Calculated properties

Within revPBE+D3(BJ), GaAlN2 (#156) is found to have a mean electron mass of 0.25 electron masses.
YGaAlN3 (#156) was studied in DFT-PBE, where its mean electron mass equals 0.22 electron masses.